Formula & Space group & Theory & Remark & Alloy formation enthalpy from the P42/mnm parent compounds GeO$_{2}$ and SiO$_{2}$ [meV/atom] \\
\hline
ordered Si$_{0.25}$Ge$_{0.75}$O$_{2}$ & Immm & DFT (PBE) & doubtful: it includes the strain energy of another functional's geometry & 16.52 \\
ordered Si$_{0.5}$Ge$_{0.5}$O$_{2}$ & I4$_{1}$md & rigid-ion Morse (force field) & - & 17.89 \\